Simulation summary

[r²SCAN+rVV10] Cs1 Pd1 Rb1 S2 [Imm2]: first-neighbor distance r(Pd–S) = 2.39 Å, first-neighbor distance r(Cs–S) = 3.42 Å, first-neighbor distance r(Rb–S) = 3.44 Å
[DFT (r2SCAN)] C1 Cs2 O3 [P6₃/mmc]: first-neighbor distance r(C–O) = 1.29 Å, first-neighbor distance r(Cs–O) = 3.00 Å
[r²SCAN+U] ordered Na₂.₅Li₀.₅NiCO₇P [Pm]: first-neighbor distance r(C–O) = 1.27 Å, first-neighbor distance r(P–O) = 1.53 Å, first-neighbor distance r(Li–O) = 2.00 Å, first-neighbor distance r(Ni–O) = 2.01 Å, first-neighbor distance r(Na–O) = 2.24 Å
[r²SCAN+rVV10] Au1 Br3 Tl1 [Cmc2₁]: first-neighbor distance r(Au–Br) = 2.45 Å, first-neighbor distance r(Tl–Br) = 3.36 Å
[DFT (r2SCAN)] Sc4Ru3Ag [R-3m]: first-neighbor distance r(Sc–Ru) = 2.69 Å, first-neighbor distance r(Sc–Ag) = 2.84 Å
[DFT (r2SCAN)] As2 Ga1 Ti5 [I4/mcm]: nearest-neighbour Ga–Ga distance = 2.54 Å, nearest-neighbour Ti–Ti distance = 2.54 Å, first-neighbor distance r(Ti–As) = 2.59 Å
[DFT (r2SCAN)] Ba2 Ga5 Sn3 [C2/c]: nearest-neighbour Ga–Ga distance = 2.62 Å, first-neighbor distance r(Ga–Sn) = 2.74 Å, first-neighbor distance r(Ba–Ga) = 3.52 Å
[DFT (r2SCAN)] Mg8 Pd2 Zn1 [Cm]: first-neighbor distance r(Mg–Pd) = 2.67 Å, first-neighbor distance r(Mg–Zn) = 2.74 Å
[r²SCAN+rVV10] C₁₃H₁₈BrNO₂S [P1̄]: first-neighbor distance r(H–N) = 1.02 Å, first-neighbor distance r(C–H) = 1.08 Å, nearest-neighbour C–C distance = 1.39 Å, first-neighbor distance r(O–S) = 1.44 Å, first-neighbor distance r(C–Br) = 1.99 Å
[DFT (r2SCAN)] Cu2 Mg3 [R3̄]: nearest-neighbour Cu–Cu distance = 2.47 Å, first-neighbor distance r(Mg–Cu) = 2.59 Å
[DFT (r2SCAN)] Fe2Co3Pt4 [C2/m]: nearest-neighbour Co–Co distance = 2.48 Å, first-neighbor distance r(Co–Pt) = 2.59 Å, first-neighbor distance r(Fe–Co) = 2.61 Å
[r²SCAN+rVV10] Hg1 I8 Tl2 [C2/m]: first-neighbor distance r(Tl–I) = 2.76 Å, first-neighbor distance r(Hg–I) = 2.98 Å
[DFT (r2SCAN)] PaNiAs [P-6m2]: first-neighbor distance r(Ni–As) = 2.30 Å, first-neighbor distance r(Pa–As) = 3.02 Å
[DFT (r2SCAN)] Ag2 F7 Hg2 Rb1 [Immm]: first-neighbor distance r(Hg–F) = 2.24 Å, first-neighbor distance r(Ag–F) = 2.36 Å, first-neighbor distance r(Rb–F) = 2.99 Å
[DFT (r2SCAN)] In5 Mg1 Sc2 [Pbam]: first-neighbor distance r(Mg–In) = 3.07 Å, first-neighbor distance r(Sc–In) = 3.10 Å
[r²SCAN+rVV10] As1 Ba2 Bi1 Ga1 [P2₁/m]: first-neighbor distance r(Ga–As) = 2.37 Å, first-neighbor distance r(Ga–Bi) = 2.81 Å, first-neighbor distance r(Ba–As) = 3.12 Å
[DFT (r2SCAN)] Ag2 La3 Sn1 [Cmmm]: first-neighbor distance r(La–Ag) = 3.30 Å, first-neighbor distance r(La–Sn) = 3.35 Å
[r²SCAN+rVV10] Al2 Mg1 Se2 Te2 [C2]: first-neighbor distance r(Al–Se) = 2.41 Å, first-neighbor distance r(Mg–Se) = 2.60 Å, first-neighbor distance r(Al–Te) = 2.61 Å
[DFT (r2SCAN)] Ir1 Mg4 Zn2 [R3̄m]: first-neighbor distance r(Mg–Zn) = 2.60 Å, first-neighbor distance r(Mg–Ir) = 2.73 Å
[DFT (r2SCAN)] Ag1 Au2 Gd2 Mg3 Y1 [Amm2]: first-neighbor distance r(Mg–Ag) = 2.78 Å, first-neighbor distance r(Mg–Au) = 2.94 Å, first-neighbor distance r(Y–Au) = 3.07 Å, first-neighbor distance r(Gd–Au) = 3.08 Å
[DFT (r2SCAN)] PuZr2N4 [Cmcm]: first-neighbor distance r(Zr–N) = 2.20 Å, first-neighbor distance r(Pu–N) = 2.22 Å
[r²SCAN+rVV10] Ba3In4Bi4 [Immm]: first-neighbor distance r(In–Bi) = 3.06 Å, first-neighbor distance r(Ba–Bi) = 3.61 Å
[r²SCAN+rVV10] Ag1 Au1 Cs4 Sb2 [C2/m]: first-neighbor distance r(Au–Sb) = 2.66 Å, first-neighbor distance r(Ag–Sb) = 2.68 Å, first-neighbor distance r(Cs–Au) = 3.78 Å
[r²SCAN+rVV10] TlPuBr5 [C2/c]: first-neighbor distance r(Pu–Br) = 2.69 Å, first-neighbor distance r(Tl–Br) = 3.27 Å
[DFT (r2SCAN)] Cu5 Ni5 Y2 [Pmmm]: first-neighbor distance r(Ni–Cu) = 2.42 Å, nearest-neighbour Cu–Cu distance = 2.44 Å, first-neighbor distance r(Y–Cu) = 2.81 Å
[DFT (r2SCAN)] Al2 Ga1 Ni9 [P4/mmm]: first-neighbor distance r(Ni–Al) = 2.49 Å, nearest-neighbour Ni–Ni distance = 2.49 Å, first-neighbor distance r(Ni–Ga) = 2.50 Å
[DFT (r2SCAN)] As1 Ca1 Pd2 [Pnma]: first-neighbor distance r(Pd–As) = 2.51 Å, first-neighbor distance r(Ca–As) = 2.99 Å
[DFT (r2SCAN)] Al1 Ca4 Mg3 [P4/mmm]: first-neighbor distance r(Ca–Al) = 3.26 Å, first-neighbor distance r(Ca–Mg) = 3.42 Å
[DFT (r2SCAN)] La2 Ni1 S5 Ti1 [Cmc2₁]: first-neighbor distance r(Ni–S) = 2.18 Å, first-neighbor distance r(Ti–S) = 2.31 Å, first-neighbor distance r(La–S) = 2.87 Å
[r²SCAN+rVV10] C₆H₆Br₂Cl₂CuN₄ [P2₁/c]: first-neighbor distance r(H–Cl) = 2.25 Å
[r²SCAN+rVV10] C₇H₃BaNO₄ [C2/c]: first-neighbor distance r(C–H) = 1.08 Å, first-neighbor distance r(C–O) = 1.25 Å, first-neighbor distance r(C–N) = 1.33 Å, nearest-neighbour C–C distance = 1.39 Å, first-neighbor distance r(Ba–O) = 2.69 Å
[DFT (r2SCAN)] Cu2 Ni1 Si1 [P4/mmm]: nearest-neighbour Cu–Cu distance = 2.46 Å, first-neighbor distance r(Ni–Si) = 2.46 Å